{"compound": "MnSi/Si(110), with Al segregation", "method": "r²SCAN with HSE06 band edges", "remark": "this method failed its lab check", "Schottky barrier Φn [eV]": 0.46, "Schottky barrier Φp [eV]": 0.66}
{"compound": "rhombohedral MgCO3(10-14) covered by cubic CaTe(100)", "method": "r²SCAN+rVV10", "interface separation energy [J m⁻²]": 0.58, "shortest interatomic distance across the interface [Å]": 2.45, "interfacial dipole shift [eV]": 0.11}
{"compound": "tetragonal NiSi3P4(102) covered by orthorhombic CaTiO3(100)", "method": "r²SCAN+rVV10", "interface separation energy [J m⁻²]": 1.33, "shortest interatomic distance across the interface [Å]": 1.67, "interfacial dipole shift [eV]": -1.57}
{"compound": "chalcopyrite CaGeN2(110)/InSe(0001) (P-6m2) heterostructure", "method": "r²SCAN+rVV10 with HSE06 band edges", "valence band offset ΔEv (positive if lower in InSe) [eV]": 0.28, "conduction band offset ΔEc (positive if lower in InSe) [eV]": 3.18}
{"compound": "I41/amd Mo2N(001) on Pnnm OsAs2(101)", "method": "r²SCAN+rVV10 with HSE06 band edges", "remark": "this method failed a lab check: a barrier's change between two metals on one substrate", "Schottky barrier Φn [eV]": 0.74, "Schottky barrier Φp [eV]": 0.52}
{"compound": "orthorhombic CsS(101) covered by bcc V(110)", "method": "r²SCAN+rVV10", "shortest interatomic distance across the interface [Å]": 2.30, "interfacial dipole shift [eV]": 4.26}
{"compound": "Si/Si0.5Ge0.5 heterojunction grown on Si0.5Ge0.5(110)", "method": "HSE06+SOC", "conduction band offset ΔEc (positive if lower in Si) [eV]": 0.300, "valence band offset ΔEv (positive if lower in Si0.5Ge0.5) [eV]": -0.284, "calculated bandgap of Si [eV]": 0.975, "calculated bandgap of Si0.5Ge0.5 [eV]": 0.991, "measured": "the interface of Si with Si0.5Ge0.5: conduction band offset = 165 meV (Si0.5Ge0.5's edge is the higher, film, strained superlattice, on Si0.75Ge0.25 buffer, thermally activated vertical transport), valence band offset = 240 meV (Si0.5Ge0.5's edge is the higher, film, strained, on Si0.75Ge0.25 buffer, error 60 meV, in situ x-ray photoemission)"}
{"compound": "orthorhombic PbZrO3(001) covered by chalcopyrite CuAlTe2(001)", "method": "r²SCAN+rVV10", "interface separation energy [J m⁻²]": 0.35, "shortest interatomic distance across the interface [Å]": 2.83, "interfacial dipole shift [eV]": 0.13}
{"compound": "cubic Fe(110)/wurtzite-derived Mg2PN3(100) Schottky contact", "method": "r²SCAN+rVV10 with HSE06 band edges", "remark": "this method failed a lab check: a barrier's change between two metals on one substrate", "Schottky barrier Φn [eV]": 3.04, "Schottky barrier Φp [eV]": 2.11}
{"compound": "SiO2(001) (P4_32_12)/orthorhombic AlGaN2(100) [wurtzite (11-20)] heterostructure", "method": "r²SCAN+rVV10 with HSE06 band edges", "valence band offset ΔEv (positive if lower in AlGaN2) [eV]": -1.22, "conduction band offset ΔEc (positive if lower in AlGaN2) [eV]": 1.98}
{"compound": "substitutional Mn impurity (Ga or In site) at the In0.25Ga0.75As/GaAs(001) interface", "system": "1.56×10¹⁴ per cm²", "method": "r2SCAN", "impurity segregation energy (interface minus bulk GaAs) [eV]": -0.24, "impurity segregation energy (interface minus bulk In0.25Ga0.75As) [eV]": 0.02, "partition energy in In0.25Ga0.75As relative to GaAs [eV]": -0.26}
{"compound": "Cmcm TiSi2(010) on P2/c ScNbO4(010)", "method": "r²SCAN+rVV10 with HSE06 band edges", "remark": "this method failed a lab check: a barrier's change between two metals on one substrate", "Schottky barrier Φn [eV]": 0.59, "Schottky barrier Φp [eV]": 4.54}
{"compound": "orthorhombic V2MoO8(010) covered by cubic RuAl(110)", "method": "r²SCAN+rVV10", "shortest interatomic distance across the interface [Å]": 1.77, "interfacial dipole shift [eV]": -1.86}
{"compound": "Ca/4H-SiC(000-1)", "method": "r²SCAN with HSE06 band edges", "remark": "this method failed its lab check", "Schottky barrier Φn [eV]": 2.49, "Schottky barrier Φp [eV]": 0.64}
{"compound": "Pnnm InS(101) on P21/m V2O5(001)", "method": "r²SCAN+rVV10", "interface separation energy [J m⁻²]": 0.33, "shortest interatomic distance across the interface [Å]": 2.43, "interfacial dipole shift [eV]": -1.52}
{"compound": "D03 LaMg3(111)/TiSi2-type RuAl2(001) Schottky contact", "method": "r²SCAN+rVV10 with HSE06 band edges", "remark": "this method failed a lab check: a barrier's change between two metals on one substrate", "Schottky barrier Φn [eV]": 0.85, "Schottky barrier Φp [eV]": -0.26}
{"compound": "crystalline Zr3WN4 on a-ZrO2, interfacial oxygen 4.5 nm⁻²", "method": "r2SCAN", "remark": "a learned potential made the glass", "work function Φ of the detached electrode [eV]": 5.509}
{"compound": "rhombohedral InSe(0001) covered by trigonal La2O3(0001)", "method": "r²SCAN+rVV10", "interface separation energy [J m⁻²]": 0.42, "shortest interatomic distance across the interface [Å]": 3.37, "interfacial dipole shift [eV]": 0.08}
{"compound": "Cu(001) on MoO2(100) (tugarinovite structure)", "method": "r²SCAN+rVV10", "work of interfacial separation per unit area [J m⁻²]": 1.60, "adhesion energy Wad (capped at twice the metal's surface energy) [J m⁻²]": 1.60, "contact angle [deg]": 102, "interlayer distance at the interface [Å]": 1.71}
{"compound": "YZn/3C-SiC(001)", "method": "r2SCAN", "interfacial energy γ [J m⁻²]": 1.43}
{"compound": "cubic Sc2O3(100)/anti-Ruddlesden-Popper Ca4P2O(001) heterostructure", "method": "r²SCAN+rVV10 with HSE06 band edges", "valence band offset ΔEv (positive if lower in Ca4P2O) [eV]": -3.60, "conduction band offset ΔEc (positive if lower in Ca4P2O) [eV]": 0.05}
{"compound": "orthorhombic InSbS3(001)/cubic TbNiSb(110) heterostructure", "method": "r²SCAN+rVV10 with HSE06 band edges", "remark": "4f levels left out", "valence band offset ΔEv (positive if lower in TbNiSb) [eV]": -1.80, "conduction band offset ΔEc (positive if lower in TbNiSb) [eV]": -0.10}
{"compound": "cubic LaSb(100)/orthorhombic InGaN2(010) [wurtzite (10-10)] Schottky contact", "method": "r²SCAN+rVV10 with HSE06 band edges", "remark": "this method failed a lab check: a barrier's change between two metals on one substrate", "Schottky barrier Φn [eV]": 0.18, "Schottky barrier Φp [eV]": 1.41}
{"compound": "chalcopyrite CaGeN2(110)/rhombohedral GeSb2Te4(0001) heterostructure", "method": "r²SCAN+rVV10 with HSE06 band edges", "valence band offset ΔEv (positive if lower in GeSb2Te4) [eV]": -0.68}
{"compound": "C2/m SrBi2O4(100) on I-42d CuGaTe2(110)", "method": "r²SCAN+rVV10", "interface separation energy [J m⁻²]": 0.57, "shortest interatomic distance across the interface [Å]": 1.84, "interfacial dipole shift [eV]": -2.24}
{"compound": "IrSi/Si(110), with In segregation", "method": "r2SCAN", "interfacial energy γ [J m⁻²]": 1.17}
{"compound": "La3Mo on a-ZrO2", "method": "r2SCAN", "remark": "a learned potential made the glass", "work function Φ of the detached electrode [eV]": 2.747}
{"compound": "α-B6O(0001) covered by monoclinic TaTe2(20-1)", "method": "r²SCAN+rVV10", "shortest interatomic distance across the interface [Å]": 2.32, "interfacial dipole shift [eV]": 0.29}
{"compound": "β-In0.5Ga1.5O3/β-Al0.5In0.25Ga1.25O3 heterojunction grown on β-In0.5Ga1.5O3(010)", "method": "a dielectric-dependent hybrid+SOC", "conduction band offset ΔEc (positive if lower in β-In0.5Ga1.5O3) [eV]": 0.578, "calculated bandgap of β-In0.5Ga1.5O3 [eV]": 4.401, "calculated bandgap of β-Al0.5In0.25Ga1.25O3 [eV]": 4.921}
{"compound": "Nb3Ti on a-HfSiO4", "method": "r2SCAN", "remark": "a learned potential made the glass; this method failed a lab check: effective work function on HfO₂", "WF_eff [eV]": 3.979}
{"compound": "monoclinic Cu2SiS3(010)/orthorhombic Sr3GeO(100) heterostructure", "method": "r²SCAN+rVV10 with HSE06 band edges", "valence band offset ΔEv (positive if lower in Sr3GeO) [eV]": -1.59, "conduction band offset ΔEc (positive if lower in Sr3GeO) [eV]": 0.26}
{"compound": "interstitial oxygen segregated at the PtSi(110)/Si0.5Ge0.5(111) interface", "system": "1.25×10¹⁴ per cm²", "method": "HSE06", "remark": "another sort of site lies lower; an idealized interface; the same calculation in r2SCAN failed its lab check", "interstitial site energy in the bulk-like region of Si0.5Ge0.5, referenced to the main interfacial site [eV]": 0.99, "energy at an interstitial site in the interface with respect to the main interfacial site [eV]": 0.00, "interstitial site energy in the bulk-like region of PtSi, referenced to the main interfacial site [eV]": 3.34}